Simulation summary

crystal, space group, case, theory, remark, result
Mg2HgZnSe4, I-4, -, DFT-HSE06, -, ΔH_f -0.99 eV/atom
Mo3Ru2Ni, P-6m2, "(11-20) surface, 4.1 Å film", DFT (LDA), -, work function 4.04 eV
KO3Br, R3m, "(11-20) surface, 11.9 Å film", MS2, -, ionization energy 6.69 eV
CuPd₃O₆, R3, "neutral Cu-on-Pd antisite (Cu_{Pd}) (site 1 of 3), simulation box of 40 atoms", DFT-HSE06, -, DOS within ~0.4 eV of E_F 0.339 states/eV per atom
NiAg11Sn4, Pmm2, "In substituting for Sn (site 1 of 4), 1 in 8", SOGGA, -, DOS within ~0.4 eV of E_F 0.330 states/eV per atom
Zn₃RuCa₂, R3̄m, "neutral interstitial H atom (Hᵢ), simulation box of 24 atoms", HISS, -, DOS within ~0.4 eV of E_F 0.369 states/eV per atom
zinc-blende gallium(III) nitride, F4̄3m, "Li incorporated on the Ga sublattice (Li_{Ga}), substituted fraction x = 1/16", DFT-PBEsol, "doubtful: the moment doesn't fit the electron count, so bands are partly filled on this k-mesh", net μ_spin per cell 0.888 Bohr magnetons; maximum local spin moment 0.106 Bohr magnetons
SrLa5In6, Immm, "neutral In interstitial, 24-atom cell, from the pure elements", DFT-PBEsol, -, E_f 1.23 eV
InCu₄Au, F4̄3m, "Ge incorporated on the In sublattice (Ge_{In}), substituted fraction x = 1/4", AM05, doubtful: it includes the strain energy of another functional's geometry, ΔE_sub 0.63 eV
Ca₂Ge₃O₈(1 1 0) surface, C2/m, 10.3 Å thick, DFT-HSE06, -, mean distance to the closest neighbouring atom 1.870 Å; film thickness t from the outermost nuclear positions 9.801 Å; separation of the closest pair of atoms 1.694 Å
InV₄C₂As, P6̄m2, -, DFT-PBEsol, -, DOS within ~0.4 eV of E_F 0.615 states/eV per atom
InGa3Se4, Pmm2, "P substituting for Se (site 2 of 4), 1 in 16", rVV10, -, ΔE_sub 1.37 eV